First-principles data

When Y₂Pd₄ZnSn₃ (P4̄m2, No. 115) is calculated with r2SCAN, the N(EF) is 0.51 per eV per atom.
We ran r2SCAN on ordered Sr₀.₅Ca₀.₅MgAu₂ (R3̄m, No. 166) and found that its N(EF) is 0.42 per eV per atom.
When PbCr₅S₈ (C2/m, No. 12) is calculated with r2SCAN, the N(EF) is 0.22 per eV per atom.
When CaPt₄Ga₂Al (R3̄m, No. 166) is calculated with r2SCAN, the N(EF) is 0.36 per eV per atom.
When Ti3Fe8In (R3m) is calculated with r2SCAN, the N(EF) is 0.50 per eV per atom.
When Ba3PdZn3 (C2/m) is calculated with r2SCAN, the N(EF) is 0.62 per eV per atom.
When Ca₃AgSn₂ (Pnma, No. 62) is calculated with r2SCAN, the N(EF) is 0.41 per eV per atom.
We ran r2SCAN on LuPtSi (Pnma, No. 62) and found that its N(EF) is 0.35 per eV per atom.